Calculated properties

BS in P-3m1
functional: r²SCAN+rVV10
per-atom electron population of the occupied B(2p) states: 2.3
per-atom electron population of the occupied S(3p) states: 4.1
normalized first moment of the occupied S 3p projected density of states about the VBM: -4.91 eV

SrCuSb (strontium copper antimonide) in I4₁md
functional: r²SCAN+rVV10
reflection dip wavelength λ_dip: 400 nm
reflectance at the local minimum of the reflection spectrum: 35 %

SrCaLaSbO₆ in P1̄
functional: r2SCAN
E_above_hull: 51 meV per atom
E_coh: 5.58 eV per atom
calculated density: 5.52 g/cm³
DFT+SOC formation energy: -2.841 eV per atom

C8H10BaN2O7 in C2/c
functional: r²SCAN+rVV10 shifted to the HSE06 gap
index of refraction at 589 nm for light polarized 35° from the c-axis: 1.61
refractive index n at 30° from [100] (λ = 589 nm): 1.66
refractive index n_b at 589 nm: 1.77

NiRuAs4 in P2/m
functional: r2SCAN
stiffness matrix element C44: 69.2 GPa
stiffness matrix element C55: 123 GPa
stiffness matrix element C66: 115 GPa
stiffness matrix element C15: -6.3 GPa
stiffness matrix element C25: 1.3 GPa
stiffness matrix element C35: 7.5 GPa

Ca₆PS₄ in Cmcm
functional: r2SCAN
stiffness matrix element C44: 27.1 GPa
stiffness matrix element C55: 34.5 GPa
stiffness matrix element C66: 46.3 GPa

Tl₂Pb₂Ge₂O₇ in P3̄m1
functional: r2SCAN
electron effective mass: 0.49 m₀

Fr₃Cl₂F in P3̄m1
functional: r²SCAN+rVV10
electron density-of-states effective mass: 0.35 m₀
effective density of states for electrons at T = 300 K: 5.1e+18 cm^-3
energy distance from the lowest conduction band to the next: 1.19 eV
hole effective mass: 4.3 m₀
valence band DOS mass: 13 m₀
300 K effective density of valence-band states N_V: 1.2e+21 cm^-3

Ba₂Pd₂Sb (barium palladium antimonide) in C2/c
functional: r²SCAN+rVV10
per-atom electron population of the occupied Sb(5p) states: 4.3
occupied Sb 5p band centre relative to E_F: -2.52 eV

TaWO₆ (tantalum tungsten oxide) in Fm3̄m
functional: r2SCAN
ΔH_f: -2.35 eV per atom

Y₃RuN (yttrium ruthenium nitride) in Cmcm
functional: r2SCAN
stiffness matrix element C11: 176 GPa
stiffness matrix element C12: 68.3 GPa
stiffness matrix element C13: 52.1 GPa
stiffness matrix element C22: 166 GPa
stiffness matrix element C23: 73.6 GPa
stiffness matrix element C33: 185 GPa

LiMoBr₆ (lithium molybdenum bromide) in C2/m
functional: r²SCAN+U+rVV10
E_above_hull: 126 meV per atom
calculated density: 4.39 g/cm³

V₃W₂Cr intermetallic in Cmmm
functional: r2SCAN
nearest-neighbour V–Cr distance: 2.61 Å
nearest-neighbour V–W distance: 2.62 Å

Sc₂AlSnC (scandium aluminum tin carbide) in P4/mmm
functional: r2SCAN
Sc-site V_zz: -8.69 ×10²¹ V/m²
Sc-site field-gradient asymmetry parameter: 0.12
magnitude of C_Q(Sc): 46.2 MHz
highest zero-field quadrupole resonance frequency of the Sc nuclei: 9.89 MHz
Al-site V_zz: -4.93 ×10²¹ V/m²
Al-site field-gradient asymmetry parameter: 0.00

Ni₂RhPt intermetallic in I4/mmm
functional: r2SCAN
interband imaginary permittivity ε″ at 0.5 eV: 84
interband imaginary permittivity ε″ at 0.75 eV: 55
interband imaginary permittivity ε″ at 1 eV: 44
interband imaginary permittivity ε″ at 1.25 eV: 42
interband imaginary permittivity ε″ at 1.5 eV: 36
interband imaginary permittivity ε″ at 2 eV: 25

Sr₂ZnGa₄Al₃ intermetallic in P4̄m2
functional: r2SCAN
calculated density: 4.76 g/cm³